## Fe38Co27Ta7B28 metallic glass (at.%)
r²SCAN results
remark: a learned potential made the glass
density: 8.684 g/cm³
mean coordination: 12.0
mean bond length: 2.430 Å
formation energy: -0.0504 eV/atom